DFT results

Compound & Case & Functional & Remark & E_B(In 3d) − ⟨E_B(In 3d, defect-free film)⟩ [eV] \\
\hline
amorphous InGaZnO4 & In atom (with a share of the trapped electrons; neighbours O at 2.14, 2.18, 2.30 and 2.32 Å; nearest metal Ga at 2.61 Å; 1.52 Å from the defect) at an O vacancy holding one H (charge -1; as H on metal; the missing O was bonded to 1 In, 1 Ga and 1 Zn; nearest metals In at 1.5 Å, Ga at 1.6 Å, Ga at 2.6 Å, Ga at 3.5 Å and Ga at 3.6 Å) & HSE06 ΔSCF on r²SCAN geometries & not checked against measurements; a learned potential made the glass; the structure isn't a minimum in HSE06; metals trap two of the electrons, and in HSE06 such forms are almost never as stable as charge +1; without the cell's charged background, about 0.2 eV higher per unit of positive charge & -0.53 \\
amorphous In2O3 & In atom (with a share of the trapped electrons; neighbours O at 2.06, 2.07, 2.19 and 2.23 Å; nearest metal In at 2.99 Å; 3.21 Å from the defect) at interstitial H (charge -1; as a hydroxyl; nearest metals In at 2.6 Å, In at 2.7 Å, In at 2.7 Å, In at 3.2 Å and In at 3.2 Å) & r²SCAN ΔSCF & not checked against measurements; a learned potential made the glass; it may ionize in a larger cell; metals trap two of the electrons, and in HSE06 such forms are almost never as stable as charge +1; includes a lasting rearrangement of the glass; without the cell's charged background, about 0.2 eV higher per unit of positive charge & -0.52 \\